Simulation summary

## Zn2BiSbO6 (space group R-3)
PBEsol results
strong-absorption edge at α = 10 × 10⁴ cm⁻¹: 2.953 eV
reflectance at 589 nm: 18.74 %
refractive index at 589 nm: 2.527
imaginary part of the refractive index at 589 nm: 0.001
refractive index at 193 nm: 1.729
imaginary part of the refractive index at 193 nm: 1.191

## HfSn4S4Se6 (space group P3m1)
HSE06+D3(BJ) results
strong-absorption edge at α = 10 × 10⁴ cm⁻¹: 2.498 eV
reflectance at 589 nm: 28.98 %
refractive index at 589 nm: 3.328
imaginary part of the refractive index at 589 nm: 0.108
refractive index at 193 nm: 2.629
imaginary part of the refractive index at 193 nm: 2.323

## Y6ScGaN8 (space group P2/m)
GW (G0W0 from HSE06) results
strong-absorption edge at α = 10 × 10⁴ cm⁻¹: 2.139 eV
reflectance at 589 nm: 29.82 %
refractive index at 589 nm: 3.346
imaginary part of the refractive index at 589 nm: 0.427
refractive index at 193 nm: 2.577
imaginary part of the refractive index at 193 nm: 1.156

## LuScTa2N4O2 (space group Fmm2)
PBEsol results
strong-absorption edge at α = 10 × 10⁴ cm⁻¹: 1.935 eV
reflectance at 589 nm: 35.55 %
refractive index at 589 nm: 3.842
imaginary part of the refractive index at 589 nm: 0.632
refractive index at 193 nm: 1.904
imaginary part of the refractive index at 193 nm: 1.659

## Al3InP4S12Se4 (space group P1)
HSE06 results
strong-absorption edge at α = 10 × 10⁴ cm⁻¹: 4.029 eV
reflectance at 589 nm: 16.85 %
refractive index at 589 nm: 2.393
imaginary part of the refractive index at 589 nm: 0.000
refractive index at 193 nm: 2.317
imaginary part of the refractive index at 193 nm: 1.620

## Bi2LaGaO6 (space group R3), using the Bi2LaAlO6 cell parameters
DD-RSH-CAM results
strong-absorption edge at α = 10 × 10⁴ cm⁻¹: 4.816 eV
reflectance at 589 nm: 15.16 %
refractive index at 589 nm: 2.276
imaginary part of the refractive index at 589 nm: 0.000
refractive index at 193 nm: 2.896
imaginary part of the refractive index at 193 nm: 1.053

## Bi2SbS2 (space group C2/m), using the Bi2AsS2 cell parameters
r²SCAN results
strong-absorption edge at α = 10 × 10⁴ cm⁻¹: 1.062 eV
reflectance at 589 nm: 44.39 %
refractive index at 589 nm: 4.659
imaginary part of the refractive index at 589 nm: 1.220
refractive index at 193 nm: 0.891
imaginary part of the refractive index at 193 nm: 2.178

## MgTl2SiTeSe3 (space group Cm)
HSE06 results
strong-absorption edge at α = 10 × 10⁴ cm⁻¹: 2.498 eV
reflectance at 589 nm: 31.86 %
refractive index at 589 nm: 3.581
imaginary part of the refractive index at 589 nm: 0.189
refractive index at 193 nm: 1.719
imaginary part of the refractive index at 193 nm: 2.357

## In3PAsSb (space group Pm), under uniaxial strain of -3.6% in the [100] direction
r²SCAN results
strong-absorption edge at α = 10 × 10⁴ cm⁻¹: 1.755 eV
reflectance at 589 nm: 37.99 %
refractive index at 589 nm: 3.950
refractive index at 193 nm: 1.070
imaginary part of the refractive index at 193 nm: 2.360

## Li2TaBiO6 (space group R3)
r²SCAN results
strong-absorption edge at α = 10 × 10⁴ cm⁻¹: 2.680 eV
reflectance at 589 nm: 20.17 %
refractive index at 589 nm: 2.631
imaginary part of the refractive index at 589 nm: 0.003
refractive index at 193 nm: 1.824
imaginary part of the refractive index at 193 nm: 1.456

## ordered Cd0.75Hg0.25S (space group Amm2), +1.5% equibiaxial strain in (010)
mBJ results
strong-absorption edge at α = 10 × 10⁴ cm⁻¹: 3.053 eV
reflectance at 589 nm: 17.83 %
refractive index at 589 nm: 2.459
imaginary part of the refractive index at 589 nm: 0.072
refractive index at 193 nm: 2.133
imaginary part of the refractive index at 193 nm: 1.141

## BaSrSb2O6 (space group Cm), using the BaSrBi2O6 cell parameters
PBEsol results
strong-absorption edge at α = 10 × 10⁴ cm⁻¹: 1.765 eV
reflectance at 589 nm: 32.89 %
refractive index at 589 nm: 2.546
imaginary part of the refractive index at 589 nm: 1.613
refractive index at 193 nm: 1.977
imaginary part of the refractive index at 193 nm: 1.084

## ZnGa2S2TeSe (space group P1), under uniaxial strain of +1.6% in the [001] direction
r²SCAN results
strong-absorption edge at α = 10 × 10⁴ cm⁻¹: 2.765 eV
reflectance at 589 nm: 25.38 %
refractive index at 589 nm: 3.030
imaginary part of the refractive index at 589 nm: 0.039
refractive index at 193 nm: 2.176
imaginary part of the refractive index at 193 nm: 2.139

## POCl3 (space group Pmn21)
B3LYP results
strong-absorption edge at α = 10 × 10⁴ cm⁻¹: 7.575 eV
reflectance at 589 nm: 5.248 %
refractive index at 589 nm: 1.594
imaginary part of the refractive index at 589 nm: 0.000
refractive index at 193 nm: 1.830
imaginary part of the refractive index at 193 nm: 0.000

## anatase TiO2
LAK results
strong-absorption edge at α = 10 × 10⁴ cm⁻¹: 3.354 eV
reflectance at 589 nm: 19.75 %
refractive index at 589 nm: 2.600
imaginary part of the refractive index at 589 nm: 0.000
refractive index at 193 nm: 1.969
imaginary part of the refractive index at 193 nm: 0.976
lab value: refractive index = 2.52 (anatase, powder, pigment)

## CdTiSi2O7 (space group C2), on the lattice of CdZrSi2O7
v2-sregTM results
strong-absorption edge at α = 10 × 10⁴ cm⁻¹: 3.012 eV
reflectance at 589 nm: 14.27 %
refractive index at 589 nm: 2.214
imaginary part of the refractive index at 589 nm: 0.000
refractive index at 193 nm: 1.737
imaginary part of the refractive index at 193 nm: 0.730